Computed values

Task: estimate the r2SCAN result for a substitutional Pb impurity at the Ir site in LaIr2B2N in I4/mmm (substitution level 1/10).
Answer: unit-cell parameter a 3.888 Å, c lattice constant 10.46 Å, average bond length at the dopant site (4 nearest neighbors) 2.531 Å and ΔV/V (per-atom volumes) 2.990 %